Computed values

LaKF4 [P4/mmm] (on the lattice of LaAgF4) was studied in DFT (PBEsol), where its K_0 equals 83 GPa.
Within PET-OMat-S (machine-learned potential), LuPt5 [P6/mmm] is found to have a K_0 of 186 GPa.
In2TiF6 [P-3m1] was studied in PET-MAD-S 1.6 (machine-learned potential) (remark: doubtful: the cell is unstable against strain in DFT), where its K_0 equals 40 GPa.
KNaTa2O6 [Amm2] was studied in DFT (PBEsol), where its K_0 equals 205 GPa.
Within MACE-MPA-0 (machine-learned potential), Ti7Ru [I4/mmm] is found to have a K_0 of 129 GPa.
Within r2SCAN meta-GGA, W3Ru4Ti [I4/mmm] is found to have a K_0 of 291 GPa.
Within SevenNet-0 (machine-learned potential), Ca5Au4Al [P4/mmm] is found to have a K_0 of 45 GPa.
Within DFT (PBEsol), PbPtO4 [P2/m] is found to have a K_0 of 142 GPa.